DFT results

| compound | symmetry | functional | theoretical bandgap [eV] | experiment |
|---|---|---|---|---|
| tetragonal BiCuOSe | P4/nmm | HSE06 | 1.13 | band gap 0.8 eV (ZrSiCuAs type, indirect) |
| AgZn2AlS4 | I-4 | HSE06 | 2.96 | - |
| C7H4OClF | P21/c | HSE06+D3 | 4.31 | - |
| orthorhombic Cs2O2 | Immm | HSE06 | 3.14 | - |
| Pb3Zr2TiO9 | P3m1 | an optimally tuned hybrid with spin-orbit coupling | 3.91 | - |
| tetragonal Mn3B2 | P4/mbm | r²SCAN | 0.00 | - |
| orthorhombic BeB2C2 | Pmmn | HSE06 | 1.08 | - |
| monoclinic AgGa(SeO4)2 | C2/m | r²SCAN+rVV10 | 1.80 | - |